Computed values

Crystal	Space group	Theory	Result
GdRhTe	F-43m, cubic	r²SCAN	density 9.19 g/cm³; energy above competing phases -40 meV/atom; cohesive energy 5.12 eV/atom
Tb2PdAg	P4/mmm	r²SCAN	density 9.78 g/cm³; energy above competing phases 26 meV/atom; states at Fermi level 0.72 per eV per atom
InHf4N3	P63/mmc	r²SCAN	density 12.79 g/cm³; energy above competing phases 6 meV/atom; cohesive energy 6.80 eV/atom; states at Fermi level 0.22 per eV per atom
Nb<sub>4</sub>CoSi	P4/mcc, tetragonal	r²SCAN	density 7.97 g/cm³; energy above competing phases 25 meV/atom; cohesive energy 6.18 eV/atom; states at Fermi level 0.88 per eV per atom
Zr3CTe	Pnma	r2SCAN+rVV10	density 7.38 g/cm³; energy above competing phases 128 meV/atom; cohesive energy 6.43 eV/atom; states at Fermi level 0.29 per eV per atom
ordered Bi<sub>2</sub>Te<sub>0.5</sub>S<sub>2.5</sub>	P2<sub>1</sub>/m, monoclinic	r2SCAN+rVV10	density 6.95 g/cm³; energy above competing phases 30 meV/atom; cohesive energy 3.20 eV/atom
ThFeAsN	P4/nmm, tetragonal	BEEF-vdW	density 8.72 g/cm³; energy above competing phases -71 meV/atom; states at Fermi level 0.10 per eV per atom
Sr<sub>2</sub>PtAgSn<sub>2</sub>	Pmc2<sub>1</sub>, orthorhombic	r2SCAN+rVV10	density 7.84 g/cm³; energy above competing phases 37 meV/atom; cohesive energy 4.08 eV/atom; states at Fermi level 0.49 per eV per atom